Ta solute at the fcc Rh Σ5 (001) twist grain boundary, solute at the Rh site with the most free volume, 1 atom per 0.72 nm² by r2SCAN meta-GGA (remark: this method missed its lab check) → solute segregation energy, referenced to a substitutional site in bulk Rh (negative values favour segregation) 0.04 eV